Simulation summary

Ni3Sn3Bi in Cm; SevenNet-0 (machine-learned potential); bulk modulus K: 92 GPa
HfTiO4 in Pmc21, -0.75% biaxial strain in the (100) plane; DFT (PBEsol) (remark: without LO-TO splitting); ω_max(Γ): 974 cm^-1
Al5As4Sb in R3m; DFT (PBEsol); electron effective mass m*: 0.32 mₑ
Ca2TiSiO6 in P4/mmm, P4/mmm ordered phase, 33% dissimilar pairs; DFT (PBEsol); ΔE relative to the Fm-3m configuration: 60.25 meV/atom
alpha-Co; DFT (PBEsol); magnetic moment per atom: 1.59 μB per atom [experimental value: saturation moment per atom 1.72 μB (from saturation magnetisation)]
ordered MgS0.875Se0.125 in P3m1, +1% uniaxial deformation along [0001], cell otherwise fixed; DFT (r2SCAN); harmonic average of the effective mass of holes over crystal directions: 0.748 mₑ
ordered Mg0.25Zn0.75S0.5Se0.5 in P3m1, -2.25% uniaxial deformation along [0001], cell otherwise fixed; DFT (PBE); strain-induced change in total energy: 4.052 meV/atom; uniaxial tensile stress (negative in compression): -2.587 GPa
Ca2ZrTiO6 in P4mm; DFT (PBE); mass density: 3.819 g cm⁻³; average distance from each atom to its closest neighbor: 2.004 Å; unit-cell edge length a: 5.516 Å; c-axis length: 4.505 Å; ⟨dNN⟩ (Ca site, 12-fold coordination): 2.858 Å